Compound & Symmetry & Case & Theory & Remark & Energy of substitution [eV] \\
\hline
WPt intermetallic & Amm2, no. 38 & Co at the Pt position (Co_Pt) (next to 4 Pt and 8 W), 1 in 18 & DFT-HSE06 & - & 1.79 \\
K2MgH4Cr2O10 & P-1, no. 2 & W at the Cr position (W_Cr), 1 in 6 & DFT-r2SCAN & doubtful: the cell isn't fully relaxed & -1.74 \\
double perovskite La2MgGeO6 & - & W at the La position (W_La), 1 in 6 & DFT-PBEsol & - & 8.62 \\
ordered In0.25Ga0.25Al0.5P & I-42m, no. 121 & Ge at the Al position (Ge_Al), 1 in 16 & PET-MAD-S 1.6 (machine-learned potential) & - & 1.48 \\
niobium rhodium arsenide (Nb4Rh5As5) & I-4, no. 82 & Sb at the As position (Sb_As) (8-fold site), 1 in 15 & PET-MAD-S 1.6+D3(BJ) (machine-learned potential) & - & 0.14 \\
alpha-PbO2 & Pbcn, no. 60 & Bi at the Pb position (Bi_Pb), 1 in 8 & AM05 & doubtful: it includes the strain energy of another functional's geometry & -0.72 \\
strontium zirconium aluminum oxide (Sr3ZrAl2O9) & P-3m1, no. 164 & Sn at the Al position (Sn_Al), 1 in 4 & rev-vdW-DF2 & doubtful: it includes the strain energy of another functional's geometry & 3.20 \\
lithium phosphide (LiP) & P2_1/c, no. 14 & Ca at the Li position (Ca_Li) (9-fold site), 1 in 32 & DFT (LDA) & doubtful: it includes the strain energy of another functional's geometry & 0.16 \\
magnesium vanadium oxide (MgV2O4) & I4_1/amd, no. 141 & Cu at the vanadium position (Cu_V), 1 in 8 & DFT-PBEsol & - & 3.28 \\
Cu3Sn intermetallic & P6_3/mmc, no. 194 & Pd at the Cu position (Pd_Cu), 1 in 18 & DFT-PBEsol & doubtful & -0.74 \\
ordered Hf0.4Zr0.6S1.4Se0.6 & - & Sn at the Hf position (Sn_Hf) (next to 2 S and 4 Se) in a sheet, 1 in 4 & DFT-r2SCAN & - & 4.06 \\
barium cobalt silicide (BaCoSi2) & Pmmn, no. 59 & Ca at the Ba position (Ca_Ba), 1 in 8 & optB88-vdW & doubtful: it includes the strain energy of another functional's geometry & 0.27 \\